Computed values

the post-reaction complex of the ligand exchange MoO₂(CH₃)Br + Al(CH₃)₃ → MoO₂(CH₃)₂ + Al(CH₃)₂Br in the gas phase (singlet) was studied in r²SCAN-D4//ωB97X-D3(BJ) (remark: not checked against measurements), where its relative enthalpy ΔH at 298 K (isolated reactants taken as zero) equals -148.7 kJ/mol. The reaction N-TaCl4* + N2H4 → N-TaCl3(NHNH2)* + HCl (co-reactant's ligand exchange; following N-H* + TaCl5 → N-TaCl4* + HCl; the grafted Ta is bonded to one N of the surface; one surface proton has also moved) on β-Si3N4(0001) with 6.0 NH2 and 6.0 NH per nm² (1.50 nm² cell) was studied in HSE06-D3(BJ)//r²SCAN+rVV10 (remark: other bonds change too), where its computed E_LUMO − E_HOMO of the thin slab after the step (surface states counted, any volatile product removed) equals 2.91 eV, its highest occupied level of the slab relative to the vacuum level after the reaction and removal of any gaseous product equals -5.93 eV and its slab LUMO energy relative to vacuum after the reaction step (any gaseous product removed) equals -3.02 eV. Within DD-r²SCAN, a pair made of Si substituting for Ga and a missing In atom in monoclinic GaInO₄Zn in P2/m (with its cations ordered, on the In site with 6 O neighbours at a mean 2.19 Å, net spin 2 μB at charge +2 and 1 μB at charge +1) (remark: the same atoms are lower as another defect; such values missed their lab check) is found to have a PL FWHM (0 K, electron capture, initial charge +2) of 0.52 eV. Within ωB97M-V//r²SCAN+rVV10, the ligand transfer F* + Zn(CH3)2 → CH3* + ZnF(CH3), which hands CH3 to a top Hf atom (originally bonded to 6 F) on amorphous-phase HfF₄ (1.39 nm² cell) (remark: r2SCAN+rVV10 missed its lab check on barriers; one site of one small amorphous model) is found to have an activation energy referenced to the starting configuration of the path of 0.07 eV, a transition-state energy vs. reactants at infinite separation of -0.43 eV, a reverse barrier height referenced to the adsorbed products of 0.24 eV and an overall activation barrier including product desorption (maximum energy increase from any state to a subsequent one) of 1.87 eV. An O atom (in C6H5CoO; bonded to C) of the adsorbed product of the step CoCp(CO)2 → Co(C5H5)(CO)* + CO* on bare (111)-oriented platinum surface (coverage 0.94 per nm²) was studied in r²SCAN on r²SCAN+rVV10 geometries (remark: not fully relaxed in its magnetic state; the product may have lower forms), where its net Bader charge of the oxygen atom in the ground state equals -1.14 e, its Bader charge on O in the core-hole state, including the charge of the hole equals -0.73 e and its increase in the adsorbate's Bader electron population with the core hole (an overestimate of the charge transfer) equals 0.87. interstitial In near the a-HfO₂/a-In₃GaZn₂O₈ interface (6.2 Å into the amorphous In3GaZn2O8 from interface 2, bonded to 6 O at charge +3, Fermi level at the VBM of amorphous In3GaZn2O8, against tetragonal In) was studied in r2SCAN meta-GGA (remark: one site in one model; includes a wider rearrangement of the stack; the defect moves or rebonds away from this site; not converged with the cell's size; not checked against measurements), where its E_form(q = +3) equals -4.61 eV. An In atom (neighbours O at 2.12, 2.13, 2.13 and 2.15 Å; H at 1.95 Å; nearest metal In at 3.33 Å; 1.95 Å from the defect) at an O vacancy holding one H (charge +1; as H on metal; the missing O was bonded to 4 In; nearest metals In at 2.1 Å, In at 2.1 Å, In at 2.5 Å, In at 2.9 Å and Zn at 3.7 Å) in amorphous 10:1:1 indium-gallium-zinc oxide was studied in r2SCAN meta-GGA (remark: not checked against measurements; a learned potential made the glass; without the cell's charged background, about 0.2 eV higher per unit of positive charge; with the core hole its sign may differ), where its initial-state chemical shift of the In 1s binding energy from its mean in the defect-free film equals 0.59 eV and its change in the atom's initial-state In 1s binding energy on introducing the defect equals 0.40 eV. a freestanding ZrO₂ membrane with (010) faces and 6 cation layers, derived from the polar oIII polymorph (Pca2_1) (polar axis c, 2×1 cell, bare, doped with 2 Gd for Zr and 1 O vacancy per 54 Å² cell, dopants in the outermost cation layer) was studied in LDA on r²SCAN+rVV10 geometries (remark: not checked against measurements), where its doping reaction energy (reactant: bixbyite Gd₂O₃, by-product: monoclinic ZrO₂) equals -0.221 eV per Gd and its vacuum-level step change ΔΔE_vac (doped minus undoped, dopant side minus opposite side) equals -1.50 eV. Interstitial C at the core of the basal 90° Shockley partial dislocation with C core atoms in hexagonal CSi in P6₃mc (4H polytype, Burgers vector 1/3⟨1-100⟩, line along ⟨11-20⟩, glide plane (0001), core structure: glide set, with the single-period reconstruction, one defect per 12.3 Å of line) was studied in dielectric-dependent r²SCAN hybrid on r²SCAN geometries (remark: the same calculation in r2SCAN missed its lab check in Si; may include the metastable core's own relaxation), where its E_b to the dislocation (q = 0, E_b > 0 attractive) equals 5.63 eV. Within rev-vdW-DF2 on r²SCAN+rVV10 geometries, single Hf atom on freestanding 1T-TiS₂ monolayer with one S vacancy in the top S layer (remark: the same calculation in r2SCAN+rVV10 missed its lab check; the atom pulls one of the sheet's from its place) is found to have an E_b at the lowest-energy site, relative to the free atom (positive = bound) of 6.42 eV, a saddle-point energy for passing through, measured from the free-atom limit of -5.29 eV, a relative energy of the deepest site (zero: adatom on pristine sheet) of 0.25 eV and a transition-state energy of through-layer migration, adatom on the pristine layer as reference of 1.37 eV. Within r²SCAN+rVV10, the reaction I* + H* → HI(g) (recombinative desorption) at facing atoms of two dimer rows (Ge-I and Sn-H) on H/Ge(001)-(2×1), H-covered everywhere but the reaction site (2.56 nm² cell) (remark: not checked against measurements; its electronic state is in doubt) is found to have an energy of reaction to the separated products of 2.38 eV and a desorption energy E_des (gaseous product) of 0.32 eV. Within HSE06-D3(BJ)//r²SCAN+rVV10, the etch step *ZrF2 + *O + HF(g) + HF(g) → *ZrF2-F + *O-H + HF(g) (HF splitting its H-F bond over ZrF2 and O, with a second HF as the proton's relay) on fluorinated monoclinic ZrO2(001), with 7.5 bridging F per nm² (1.07 nm² cell) is found to have a computed E_g of the thin slab before reaction, surface states included of 5.55 eV, a vacuum-referenced highest occupied eigenvalue of the slab prior to the step of -8.92 eV, a lowest unoccupied level of the slab relative to the vacuum level before reaction of -3.36 eV, a computed post-step slab gap (thin slab, incl. surface states, free of gaseous products) of 5.54 eV, a highest occupied energy level of the slab relative to vacuum after the reaction step and removal of any gaseous product of -9.00 eV and a lowest unoccupied energy level of the slab relative to vacuum after the reaction step and removal of any gaseous product of -3.46 eV. Within rev-vdW-DF2, the reaction Rh(hfac)(CO)2* + O* → Rh(CF3C(O)CC(CF3)O)(CO)2* + OH* on Rh(111) precovered with 7.6 O per nm² (1.57 nm² cell, hfac: hexafluoroacetylacetonate) (remark: this method missed its lab check on clean surfaces' barriers; the layer rearranges into a higher form than its reference, and a lower one may exist; the layer has a lower arrangement that the search missed; the barrier may be too high, as the path starts above the reactants' lowest state; the search may have missed a lower arrangement of the layer) is found to have a transition-state energy relative to the separately adsorbed reactants of 2.61 eV. A pair made of C substituting for O and C substituting for O in α-Al₂O₃ (charge 0, spin 1, about C1 symmetry, nucleus: C with 1 C at 1.43 Å and 3 Al at 1.97 to 2.05 Å, part of the defect, 1.43 Å from the atom with the most spin) was studied in HSE06 hybrid DFT, where its principal ¹³C hyperfine coupling constant of smallest magnitude equals 3.69 MHz, its A(¹³C) principal value (second largest in magnitude) equals -26.5 MHz, its ¹³C hyperfine principal value A_zz (largest in magnitude) equals 31.6 MHz and its part of the ¹³C hyperfine constant a_iso due to core-electron spin polarization equals -33.0 MHz. a free-standing (010) film of 6 cation layers cut from polar orthorhombic (Pca21) Hf0.5Zr0.5O2 (polar axis c, Hf and Zr in alternate planes, with 3 H2O taken up on each face per 27 Å² cell) was studied in r²SCAN+rVV10 (remark: not checked against measurements; some molecules are loosely bound and turn easily; sensitive to the arrangement of H), where its average Bader charge on the cations of cation plane 1, counting from the surface of higher vacuum energy equals 2.68 e, its average Bader charge on the cations of cation plane 2, counting from the surface of higher vacuum energy equals 2.67 e, its average Bader charge on the cations of cation plane 3, counting from the surface of higher vacuum energy equals 2.67 e, its average Bader charge on the cations of cation plane 4, counting from the surface of higher vacuum energy equals 2.67 e, its average Bader charge on the cations of cation plane 5, counting from the surface of higher vacuum energy equals 2.67 e and its average Bader charge on the cations of cation plane 6, counting from the surface of higher vacuum energy equals 2.68 e. Hf adsorbed on free-standing monolayer 1T-HfS₂ was studied in dielectric-dependent range-separated hybrid r²SCAN (remark: such values missed their lab check), where its charge-state transition level (+2/+1) referenced to the VBM equals 1.52 eV, its charge-state transition level (+2/+1) under the CBM equals 1.54 eV, its vacuum-aligned ε(+2/+1) equals -5.98 eV, its charge-state transition level (+1/0) referenced to the VBM equals 1.89 eV, its charge-state transition level (+1/0) under the CBM equals 1.16 eV and its vacuum-aligned ε(+1/0) equals -5.60 eV. A Zn atom (bonded to 4 O at 1.89 to 2.02 Å) in amorphous GaZnO_x (Ga/Zn = 1/1) (defect-free, quenched sample 6) was studied in HSE06 on r²SCAN geometries (remark: such values missed their lab check; a learned potential made the glass), where its ⁶⁷Zn C_Q equals 20.7 MHz. Within PBEsol ΔSCF on r²SCAN+rVV10 geometries, an O atom (bonded to 3 W of the surface) of reacted SOCl2 (split into S (on W), O (on W) and 2 × Cl (on W)) on bare (110)-oriented tungsten surface (coverage 0.88 per nm²) (remark: not checked against measurements; other products may be lower) is found to have an O 1s binding energy shift relative to O bonded to S in gas-phase SOCl₂ (work function of the adsorbate-free surface added) of -3.50 eV. Zn_i in amorphous Ru₅₀Ta₅₀ (relaxed from the largest voids, mean over sites) was studied in RPBE on r²SCAN geometries (remark: the same calculation in r2SCAN missed its lab check; a learned potential made the glass; some hops end in hardly any well; single hops understate the barrier to diffusion), where its E_m of the easiest single hop equals 1.13 eV. Within HSE06 hybrid DFT, B on Si's site next to N on O's site in Si2N2O in Cmc21 (charge +1, spin 1/2, about C1 symmetry, nucleus: Si with 1 O at 1.60 Å and 3 N at 1.70 to 1.81 Å, 2.68 Å from the atom with the most spin) (remark: the isotropic part lacks core polarization) is found to have a ²⁹Si HFC A_xx (principal value of smallest magnitude) of -42.3 MHz, an intermediate-magnitude principal value of the ²⁹Si hyperfine tensor of -42.7 MHz and a ²⁹Si HF tensor principal value A_ii (largest in magnitude) of -55.9 MHz. a single Ga adatom on Au(100) was studied in DFT (PBEsol) (remark: the same calculation in r2SCAN+rVV10 missed its lab check on metal adatoms), where its energy change on adsorbing an isolated atom on the surface (negative if bound) equals -3.878 eV. Within r²SCAN on HSE06 geometries, substitutional Os in diamond (C) (charge +1, spin 1/2, about D2d symmetry, nucleus: Os with 12 C at 1.83 to 2.59 Å, part of the defect and with the most spin) (remark: another electronic state than HSE06's) is found to have a N↑ − N↓ in the atom's Voronoi cell of 0.688 electrons. A Zn atom (bonded to 4 O; 3.47 Å from the defect) at an O vacancy (charge +2; the missing O was bonded to 2 In and 2 Zn; nearest metals Zn at 2.1 Å, In at 2.3 Å, In at 2.3 Å, Zn at 2.4 Å and Zn at 3.5 Å) in amorphous 2:1:3 indium-gallium-zinc oxide was studied in r2SCAN meta-GGA (remark: such values missed their lab check; a learned potential made the glass), where its ⁶⁷Zn C_Q equals 33.7 MHz and its quadrupolar asymmetry equals 0.39. An O atom (neighbours Ga at 1.88 Å (which has 4 O), Zn at 1.94 Å (4 O), Zn at 2.05 Å (4 O), Zn at 2.27 Å (4 O); 2.79 Å from the defect) at an O vacancy (charge +2; the missing O was bonded to 4 Zn; nearest metals Zn at 2.1 Å, Zn at 2.6 Å, Zn at 2.7 Å, Zn at 2.8 Å and Zn at 3.4 Å) in amorphous GaZnO_x (Ga/Zn = 1/5) was studied in LAK with a full core hole on r²SCAN geometries (remark: such values missed their lab check; a learned potential made the glass), where its O K-edge NEXAFS onset shift referenced to the same atom without the defect equals -0.36 eV and its O K-edge XANES centroid shift (same atom, with defect minus without) equals 0.13 eV. NO(ad) → N(ad) + O(ad) on the Al-terminated D0₂₃ ZrAl₃(110) slab was studied in optB88-vdW//rev-vdW-DF2 (remark: not checked against measurements), where its ΔE of reaction with adsorbates at infinite separation equals -3.57 eV. the aqueous oxidation of the Si-Si bond of SiF3-SiH2OH (a cluster model of silicon) by H2O2 (3 further explicit waters, etchant at 1 mol/L, multistep oxidation) was studied in r²SCAN-D4/SMD//B3LYP-D4 (remark: this method missed its lab check), where its overall free-energy barrier ΔG‡ (25 °C, largest climb from the reactants or any earlier minimum) equals 23.6 kJ/mol and its common logarithm of the transition-state theory (TST) rate per bond per second in 1 molar etchant at 25 °C equals 8.7. a short-circuited Mo(110)/Hf₀.₅Zr₀.₅O₂(001)/Mo(110) capacitor with a polar Pca2_1 film (8 cation planes thick, ordered alloy, bcc Mo strained to fit the film, abrupt single-domain model, polarization counted from cubic fluorite, with Sr in place of all the outermost cations and 1 O removed for each outermost cation at its top interface, polarized toward the top interface) was studied in PBEsol on r²SCAN+rVV10 geometries (remark: not checked against measurements; the film became distorted at an interface), where its E_z in the film (+z along the out-of-plane polarization) equals 3.8 MV/cm. The reaction Y-O + NH3 → Y-NH2 + H-O of one molecule with one Y-O bond in amorphous phase of Y₂O₃ (at one 2.44 Å bond picked as typical, with the attacked Y bonded to 6 O, and the leaving O to 4 Y at angles of 100°, 106° and 142° to the bond) was studied in r²SCAN+rVV10 (remark: a learned potential made the glass; other bonds change too; the attacked bond doesn't fully break; counted from a lower form of the glass), where its ZPE correction to the TS energy (relative to the gas-phase molecule and the empty glass) equals -0.02 eV and its zero-point contribution to the energy of reaction (referenced to the isolated molecule and pristine glass) equals 0.08 eV. Within r2SCAN meta-GGA, Cu occupying an interfacial Si site in the coincidence-matched Si-terminated CoSi₂(111)/N-terminated WC-type TaN(0001) heterostructure (one solute atom per 0.86 nm², matched at 7:12 surface cells, rotated by 10.9°, TaN strained by -2.2% and -2.2%) (remark: this method missed its lab check; an idealized interface, with no sites tried inside the TaN; a lower structure may exist; the clean interface may be only metastable; the conductor would break within itself first; the fracture surfaces are metastable) is found to have a ΔW_sep per solute atom (Rice-Wang), solute on the CoSi₂ fracture surface, negative for embrittlement of 0.77 eV and a solute effect on work of separation, ΔW_sep per unit area, solute on the CoSi₂ cleavage surface of 0.14 J/m2. A Ga atom (bonded to 4 O; 3.04 Å from the defect) at interstitial H (charge -1; as a hydroxyl; nearest metals Ga at 2.4 Å, Ga at 2.5 Å, Ga at 2.6 Å, Ga at 3.0 Å and In at 3.1 Å) in amorphous In-Ga-Zn oxide (In:Ga:Zn = 1:4:1) was studied in r2SCAN meta-GGA (remark: not checked against measurements; a learned potential made the glass; metals trap two of the electrons, and in HSE06 such forms are almost never as stable as charge +1; without the cell's charged background, about 0.2 eV higher per unit of positive charge; with the core hole its sign may differ), where its initial-state chemical shift of the Ga 1s binding energy from its mean in the defect-free film equals 0.30 eV and its change in the atom's initial-state Ga 1s binding energy on introducing the defect equals 0.24 eV. The band of the antisymmetric C-H stretch of CH2 bonded to C and N (one mode per cell) at the reacting site after the step O-H* + SiMe3(NEt2) → O-SiMe2(NEt2)* + CH4 on (101)-oriented alpha-cristobalite SiO₂ with 4.9 Q3 Si-OH surface sites per nm² (1.6 nm² cell) was studied in r²SCAN+rVV10 (remark: not checked against measurements; the product may have lower forms), where its surface-normal component of the infrared intensity per cell equals 0.0 km/mol. The reaction H2S → SH* + H* (dissociative adsorption) on InAs(110) clean surface (1.57 nm² cell) was studied in transition-state theory on RPBE//r²SCAN+rVV10 (remark: r2SCAN+rVV10 missed its lab check on barriers), where its log k (base 10, s⁻¹) referenced to the adsorbed state, T = 300 °C equals 5.2 and its log k (base 10, s⁻¹) referenced to the adsorbed state, T = 400 °C equals 6.3.